According to HSE06, HgZn2S2Te(100) surface (space group Imm2) (4.0 Å film) has an ionization energy of 6.23 eV. At the MGGAC level, MgC2(110) surface (space group P42/mnm) (5.5 Å film) shows an ionization energy of 6.85 eV. At the HSE12 level, Rb2Se5(010) surface (space group C2/m) (17.0 Å film) shows an ionization energy of 4.81 eV. According to HSEsol, a (010) film of Al2Si2O7 (about 12 Å thick (on the ordered crystal's own axes), with Ga for the outermost Al) has an ionization energy of 8.63 eV. At the EV93 level, β-AgGaO2(010) surface (7.1 Å film) shows an ionization energy of 5.33 eV. According to r2SCAN+D3(BJ), a sheet of InSbSeTe2 (space group R-3m) (1 layer) (remark: doubtful) has an ionization energy of 5.60 eV. At the HSE06 level, ordered CdS0.75Te0.25(11-20) surface (space group R3m) (8.5 Å film) shows an ionization energy of 6.11 eV. According to HISS, a (110) film of PbSbO2I (about 11 Å thick (on the ordered crystal's own axes), with Cl for the outermost I) has an ionization energy of 6.62 eV.